compound	space group	system	method	cell volume per atom [Å^3/atom]
Ta6AlSi	Pm-3	-	r²SCAN	17.0
LaZnAs	P63/mmc	-	optB88-vdW	23.3
Sr5MgS6	C2/m	+1.2% uniaxial strain along [010]	PET-OMat-S (machine-learned potential)	26.4
SiSbH	R3m	-	r2SCAN+rVV10	23.1